Task: estimate the HSE06 hybrid DFT result for a (110)-oriented BaSrCdAs2 surface (Cmc21, #36) (8.7 Å film).
Answer: mean nearest-neighbour distance 2.825 Å, film thickness measured between the outermost atomic centers 8.135 Å and minimum nearest-neighbour distance 2.610 Å

Q: What does r2SCAN meta-GGA give for a (110)-oriented Rh2In5 surface (C2/m, #12) (11.1 Å film)?
A: The mean nearest-neighbour distance is 2.688 Å, the film thickness measured between the outermost atomic centers is 9.395 Å and the minimum nearest-neighbour distance is 2.555 Å.

Q: What does r2SCAN meta-GGA give for a (11-20)-oriented Sc4Pt2CuZn surface (R-3m, #166) (9.2 Å film)?
A: The mean nearest-neighbour distance is 2.702 Å, the film thickness measured between the outermost atomic centers is 7.154 Å and the minimum nearest-neighbour distance is 2.610 Å.

Q: What does DFT (PBEsol) give for a (11-20)-oriented CoNiCu2 surface (R3m, #160) (3.7 Å film)?
A: The mean nearest-neighbour distance is 2.354 Å, the film thickness measured between the outermost atomic centers is 2.437 Å and the minimum nearest-neighbour distance is 2.153 Å.